compound; theory; remark; result
film of Y2BiO2(101) (I4/mmm) on SrSi6N8(010) (Imm2); r²SCAN+rVV10; -; "shortest distance across the interface 1.67 Å; interfacial dipole shift -2.77 eV"
film of RbSmO2(0001) (R-3m) on MgI2(0001) (P-3m1); r²SCAN+rVV10; -; "interfacial work of separation 0.124 J m⁻²; shortest distance across the interface 3.79 Å; interfacial dipole shift -0.900 eV"
Au(001) on a ζ-Fe2N-structured Mo2C(101) substrate; r²SCAN+rVV10; -; "interfacial work of separation 3.08 J m⁻²; work of adhesion (capped at twice the metal surface energy) 2.79 J m⁻²; Young contact angle θ_Y 0 degrees; equilibrium interface separation d_eq 1.78 Å"
film of YSi(111) (Cmcm) on Ba3V2O8(01-15) (R-3m); r²SCAN+rVV10; -; "shortest distance across the interface 2.26 Å; interfacial dipole shift 0.913 eV"
monolayer InSe stacked on monolayer SnS2; HSE06 with r²SCAN's spin-orbit shift; -; "computed band gap of SnS2 2.46 eV; computed band gap of InSe 2.39 eV"
β-Al0.5In0.25Ga1.25O3/β-Al0.5In0.5GaO3 on β-Al0.5In0.5GaO3(−201); a dielectric-dependent hybrid + spin-orbit coupling; this method failed a lab check: barrier for holes; valence band offset (β-Al0.5In0.25Ga1.25O3 relative to β-Al0.5In0.5GaO3) -0.198 eV
amorphous Al0.9Mg0.1O1.05N0.26 on GaN; r²SCAN with hybrid band edges; "a learned potential made the glass; this method failed a lab check: barrier for electrons"; conduction-band offset ΔE_c (Al0.9Mg0.1O1.05N0.26 relative to GaN) 2.05 eV
a-Er0.5Zn0.5O0.91N0.23 deposited on GaN; dielectric-dependent PBE0; "a learned potential made the glass; 4f levels left out"; computed E_g of the dielectric 3.28 eV